First-principles data

formula & space group & method & result \\
\hline
Ag2OF2 & C2/m & DFT (r2SCAN) & m$_{e}$* (DOS) 2.3 m_e; effective DOS N$_{c}$ (T = 300 K) 8.9e+19 cm⁻³; energy offset of the next same-spin conduction band 0.26 eV; hole effective mass m$_{p}$* 1.5 m_e; m$_{h}$* (DOS) 5.7 m_e; valence band effective density of states N$_{v}$ at 300 K 3.4e+20 cm⁻³ \\
CaFe2O4-type Dy$_{2}$BaS$_{4}$ & - & r2SCAN+rVV10 & m$_{e}$* (DOS) 0.56 m_e; effective DOS N$_{c}$ (T = 300 K) 1.1e+19 cm⁻³; energy distance from the lowest conduction band to the next 0.30 eV; hole effective mass m$_{p}$* 0.99 m_e; m$_{h}$* (DOS) 1.4 m_e; valence band effective density of states N$_{v}$ at 300 K 4.1e+19 cm⁻³ \\
K3AcNp2Te6 & C2/m & r2SCAN+rVV10 & m$_{e}$* (DOS) 0.82 m_e; effective DOS N$_{c}$ (T = 300 K) 1.9e+19 cm⁻³; energy offset of the next same-spin conduction band 0.10 eV; exchange splitting between the conduction band minima of the two spin channels 0.32 eV; hole effective mass m$_{p}$* 0.90 m_e; m$_{h}$* (DOS) 0.64 m_e \\
LiK$_{2}$CsCl$_{4}$ & No. 63 & r2SCAN+rVV10 & m$_{e}$* (DOS) 0.45 m_e; effective DOS N$_{c}$ (T = 300 K) 7.6e+18 cm⁻³; energy distance from the lowest conduction band to the next 0.63 eV; hole effective mass m$_{p}$* 6.3 m_e; m$_{h}$* (DOS) 9.8 m_e; valence band effective density of states N$_{v}$ at 300 K 7.7e+20 cm⁻³ \\
VAsO$_{2}$Br & No. 11 & r2SCAN+U & m$_{e}$* (DOS) 1.6 m_e; effective DOS N$_{c}$ (T = 300 K) 5.2e+19 cm⁻³; energy offset of the next same-spin conduction band 0.11 eV; hole effective mass m$_{p}$* 4.9 m_e; m$_{h}$* (DOS) 3.9 m_e; valence band effective density of states N$_{v}$ at 300 K 1.9e+20 cm⁻³ \\
Ca2SnRuO6 & P21/c & DFT (r2SCAN) & m$_{e}$* (DOS) 5.4 m_e; effective DOS N$_{c}$ (T = 300 K) 3.2e+20 cm⁻³; energy offset of the next same-spin conduction band 0.09 eV; hole effective mass m$_{p}$* 15 m_e; m$_{h}$* (DOS) 13 m_e; valence band effective density of states N$_{v}$ at 300 K 1.2e+21 cm⁻³ \\
FeCaPoO$_{6}$ & No. 163 & r2SCAN+U & m$_{e}$* (DOS) 1.9 m_e; effective DOS N$_{c}$ (T = 300 K) 6.6e+19 cm⁻³; energy offset of the next same-spin conduction band 0.00 eV; exchange splitting between the conduction band minima of the two spin channels 0.33 eV; hole effective mass m$_{p}$* 4.1 m_e; m$_{h}$* (DOS) 2.9 m_e \\
AgNiSO$_{4}$F & No. 2 & r2SCAN+U & m$_{e}$* (DOS) 7.9 m_e; effective DOS N$_{c}$ (T = 300 K) 5.5e+20 cm⁻³; energy offset of the next same-spin conduction band 0.04 eV; hole effective mass m$_{p}$* 26 m_e; m$_{h}$* (DOS) 23 m_e; valence band effective density of states N$_{v}$ at 300 K 2.8e+21 cm⁻³ \\
CrAlF$_{6}$ & No. 148 & r2SCAN+U & m$_{e}$* (DOS) 6.0 m_e; effective DOS N$_{c}$ (T = 300 K) 3.7e+20 cm⁻³; energy offset of the next same-spin conduction band 0.17 eV; exchange splitting between the conduction band minima of the two spin channels 1.04 eV; hole effective mass m$_{p}$* 6.2 m_e; m$_{h}$* (DOS) 7.6 m_e \\
MoNb$_{2}$O$_{6}$ & No. 13 & r2SCAN+U & m$_{e}$* (DOS) 2.8 m_e; effective DOS N$_{c}$ (T = 300 K) 1.2e+20 cm⁻³; energy offset of the next same-spin conduction band 0.03 eV; hole effective mass m$_{p}$* 2.8 m_e; m$_{h}$* (DOS) 4.3 m_e; valence band effective density of states N$_{v}$ at 300 K 2.2e+20 cm⁻³ \\
K$_{4}$O$_{2}$F$_{6}$ & No. 2 & DFT (r2SCAN) & m$_{e}$* (DOS) 16 m_e; effective DOS N$_{c}$ (T = 300 K) 1.6e+21 cm⁻³; energy distance from the lowest conduction band to the next 0.58 eV; hole effective mass m$_{p}$* 18 m_e; m$_{h}$* (DOS) 25 m_e; valence band effective density of states N$_{v}$ at 300 K 3.1e+21 cm⁻³ \\
InTl$_{3}$At$_{4}$ & No. 139 & r2SCAN+rVV10 & m$_{e}$* (DOS) 0.51 m_e; effective DOS N$_{c}$ (T = 300 K) 9.2e+18 cm⁻³; energy distance from the lowest conduction band to the next 0.01 eV; hole effective mass m$_{p}$* 0.28 m_e; m$_{h}$* (DOS) 0.42 m_e; valence band effective density of states N$_{v}$ at 300 K 6.9e+18 cm⁻³ \\
SrMg$_{3}$P$_{4}$O$_{14}$ & No. 14 & DFT (r2SCAN) & m$_{e}$* (DOS) 0.49 m_e; effective DOS N$_{c}$ (T = 300 K) 8.6e+18 cm⁻³; energy distance from the lowest conduction band to the next 1.56 eV; hole effective mass m$_{p}$* 10 m_e; m$_{h}$* (DOS) 8.5 m_e; valence band effective density of states N$_{v}$ at 300 K 6.3e+20 cm⁻³ \\
C$_{5}$H$_{4}$Br$_{2}$CuN & No. 14 & r2SCAN+rVV10 & m$_{e}$* (DOS) 12 m_e; effective DOS N$_{c}$ (T = 300 K) 9.9e+20 cm⁻³; energy distance from the lowest conduction band to the next 0.00 eV; hole effective mass m$_{p}$* 5.3 m_e; m$_{h}$* (DOS) 5.1 m_e; valence band effective density of states N$_{v}$ at 300 K 2.9e+20 cm⁻³ \\
V$_{2}$AcCs$_{3}$S$_{8}$ & No. 164 & r2SCAN+rVV10 & m$_{e}$* (DOS) 3.2 m_e; effective DOS N$_{c}$ (T = 300 K) 1.4e+20 cm⁻³; energy distance from the lowest conduction band to the next 0.00 eV; hole effective mass m$_{p}$* 1.9 m_e; m$_{h}$* (DOS) 6.1 m_e; valence band effective density of states N$_{v}$ at 300 K 3.8e+20 cm⁻³ \\
MnO$_{2}$ & No. 87 & r2SCAN+U & m$_{e}$* (DOS) 2.0 m_e; effective DOS N$_{c}$ (T = 300 K) 7.2e+19 cm⁻³; energy offset of the next same-spin conduction band 0.43 eV; hole effective mass m$_{p}$* 3.1 m_e; m$_{h}$* (DOS) 3.4 m_e; valence band effective density of states N$_{v}$ at 300 K 1.6e+20 cm⁻³ \\
CePbLi$_{2}$Se$_{4}$ & No. 10 & DFT (r2SCAN) & m$_{e}$* (DOS) 28 m_e; effective DOS N$_{c}$ (T = 300 K) 3.7e+21 cm⁻³; energy distance from the lowest conduction band to the next 0.00 eV; hole effective mass m$_{p}$* 0.87 m_e; m$_{h}$* (DOS) 2.3 m_e; valence band effective density of states N$_{v}$ at 300 K 8.9e+19 cm⁻³ \\
Cu$_{3}$NiO$_{9}$P$_{2}$ & No. 14 & r2SCAN+U & m$_{e}$* (DOS) 12 m_e; effective DOS N$_{c}$ (T = 300 K) 1.1e+21 cm⁻³; energy offset of the next same-spin conduction band 0.00 eV; hole effective mass m$_{p}$* 25 m_e; m$_{h}$* (DOS) 14 m_e; valence band effective density of states N$_{v}$ at 300 K 1.3e+21 cm⁻³ \\
K$_{3}$ClF$_{6}$ & No. 14 & DFT (r2SCAN) & m$_{e}$* (DOS) 28 m_e; effective DOS N$_{c}$ (T = 300 K) 3.8e+21 cm⁻³; energy distance from the lowest conduction band to the next 0.00 eV; hole effective mass m$_{p}$* 34 m_e; m$_{h}$* (DOS) 19 m_e; valence band effective density of states N$_{v}$ at 300 K 2.1e+21 cm⁻³ \\
Np$_{3}$Tl$_{3}$NaS$_{8}$ & No. 166 & r2SCAN+rVV10 & m$_{e}$* (DOS) 3.6 m_e; effective DOS N$_{c}$ (T = 300 K) 1.7e+20 cm⁻³; energy offset of the next same-spin conduction band 0.00 eV; exchange splitting between the conduction band minima of the two spin channels 0.11 eV; hole effective mass m$_{p}$* 1.5 m_e; m$_{h}$* (DOS) 1.3 m_e \\
Tl2Tb2HfS6 & C2/m & r2SCAN+rVV10 & m$_{e}$* (DOS) 1.8 m_e; effective DOS N$_{c}$ (T = 300 K) 5.9e+19 cm⁻³; energy distance from the lowest conduction band to the next 0.12 eV; hole effective mass m$_{p}$* 0.51 m_e; m$_{h}$* (DOS) 0.63 m_e; valence band effective density of states N$_{v}$ at 300 K 1.3e+19 cm⁻³ \\
CuF$_{2}$ & No. 60 & DFT (r2SCAN) & m$_{e}$* (DOS) 10 m_e; effective DOS N$_{c}$ (T = 300 K) 8.1e+20 cm⁻³; energy offset of the next same-spin conduction band 0.00 eV; hole effective mass m$_{p}$* 14 m_e; m$_{h}$* (DOS) 14 m_e; valence band effective density of states N$_{v}$ at 300 K 1.3e+21 cm⁻³ \\
Ni5Te2O12 & C2 & r2SCAN+U & m$_{e}$* (DOS) 13 m_e; effective DOS N$_{c}$ (T = 300 K) 1.2e+21 cm⁻³; energy offset of the next same-spin conduction band 0.03 eV; hole effective mass m$_{p}$* 7.8 m_e; m$_{h}$* (DOS) 8.3 m_e; valence band effective density of states N$_{v}$ at 300 K 6e+20 cm⁻³ \\
C$_{5}$H$_{4}$O$_{2}$N$_{2}$ & No. 11 & r2SCAN+rVV10 & m$_{e}$* (DOS) 4.8 m_e; effective DOS N$_{c}$ (T = 300 K) 2.6e+20 cm⁻³; energy distance from the lowest conduction band to the next 0.22 eV; hole effective mass m$_{p}$* 12 m_e; m$_{h}$* (DOS) 15 m_e; valence band effective density of states N$_{v}$ at 300 K 1.5e+21 cm⁻³ \\
SiP2O7 & Pa-3 & DFT (r2SCAN) & m$_{e}$* (DOS) 0.52 m_e; effective DOS N$_{c}$ (T = 300 K) 9.3e+18 cm⁻³; energy distance from the lowest conduction band to the next 1.25 eV; hole effective mass m$_{p}$* 3.8 m_e; m$_{h}$* (DOS) 8.5 m_e; valence band effective density of states N$_{v}$ at 300 K 6.2e+20 cm⁻³ \\
InMn$_{2}$CuSe$_{4}$ & No. 121 & r2SCAN+rVV10 & m$_{e}$* (DOS) 0.25 m_e; effective DOS N$_{c}$ (T = 300 K) 3.1e+18 cm⁻³; energy offset of the next same-spin conduction band 0.98 eV; hole effective mass m$_{p}$* 2.7 m_e; m$_{h}$* (DOS) 6.4 m_e; valence band effective density of states N$_{v}$ at 300 K 4.1e+20 cm⁻³ \\
C$_{8}$H$_{7}$BrN$_{2}$ & No. 14 & r2SCAN+rVV10 & m$_{e}$* (DOS) 4.6 m_e; effective DOS N$_{c}$ (T = 300 K) 2.5e+20 cm⁻³; energy distance from the lowest conduction band to the next 0.00 eV; hole effective mass m$_{p}$* 17 m_e; m$_{h}$* (DOS) 11 m_e; valence band effective density of states N$_{v}$ at 300 K 9.1e+20 cm⁻³ \\
MoCr2Si6 & C222 & DFT (r2SCAN) & m$_{e}$* (DOS) 1.4 m_e; effective DOS N$_{c}$ (T = 300 K) 4.3e+19 cm⁻³; energy distance from the lowest conduction band to the next 0.24 eV; hole effective mass m$_{p}$* 0.86 m_e; m$_{h}$* (DOS) 1.3 m_e; valence band effective density of states N$_{v}$ at 300 K 3.9e+19 cm⁻³ \\
C15H12ClFN2O5 & P-1 & r2SCAN+rVV10 & m$_{e}$* (DOS) 9.6 m_e; effective DOS N$_{c}$ (T = 300 K) 7.4e+20 cm⁻³; energy distance from the lowest conduction band to the next 0.08 eV; hole effective mass m$_{p}$* 31 m_e; m$_{h}$* (DOS) 11 m_e; valence band effective density of states N$_{v}$ at 300 K 9.2e+20 cm⁻³ \\
Pb$_{2}$Ag$_{2}$RbF$_{7}$ & No. 71 & DFT (r2SCAN) & m$_{e}$* (DOS) 0.52 m_e; effective DOS N$_{c}$ (T = 300 K) 9.5e+18 cm⁻³; energy distance from the lowest conduction band to the next 3.34 eV; hole effective mass m$_{p}$* 1.5 m_e; m$_{h}$* (DOS) 5.0 m_e; valence band effective density of states N$_{v}$ at 300 K 2.8e+20 cm⁻³ \\
K6CoF8 & R-3m & r2SCAN+U & m$_{e}$* (DOS) 0.55 m_e; effective DOS N$_{c}$ (T = 300 K) 1e+19 cm⁻³; energy offset of the next same-spin conduction band 0.07 eV; exchange splitting between the conduction band minima of the two spin channels 0.07 eV; m$_{h}$* (DOS) 26 m_e; valence band effective density of states N$_{v}$ at 300 K 3.4e+21 cm⁻³ \\
TiLaCaO$_{4}$ & No. 39 & r2SCAN+U & m$_{e}$* (DOS) 2.6 m_e; effective DOS N$_{c}$ (T = 300 K) 1e+20 cm⁻³; energy offset of the next same-spin conduction band 0.09 eV; hole effective mass m$_{p}$* 4.6 m_e; m$_{h}$* (DOS) 7.5 m_e; valence band effective density of states N$_{v}$ at 300 K 5.1e+20 cm⁻³ \\